Calculated properties

Task: estimate the r2SCAN+U+rVV10 result for Mo2Cs3Cl9 in P63/mmc, no. 194.
Answer: Curie Weiss temperature -303 K

Q: What does r2SCAN give for Cr3KSe3 in P63/m, no. 176?
A: The Curie Weiss temperature is -1480 K, the magnon bandwidth is 232 meV, the fastest magnon speed is 75 km/s and the slowest magnon speed is 11 km/s.